{"formula": "Ga2GeTe", "sg": "I-42d, tetragonal", "case": "excess electron self-trapped as a small polaron", "xc": "r2SCAN+rVV10", "remark": "no self-trapped carrier was found", "trapping energy [eV]": 0.00}